trigonal NiSnS2 (#164) by RPBE (remark: doubtful: it includes the strain energy of another functional's geometry) -> heat of formation -0.07 eV atom⁻¹
monoclinic HfZr3Cu2 (#10) by PBEsol (remark: doubtful: it includes the strain energy of another functional's geometry) -> heat of formation -0.14 eV atom⁻¹